MgYZn4 (No. 191), aluminum on the magnesium site, 1 in 6 by GGA-PBEsol → ΔE_sub 0.14 eV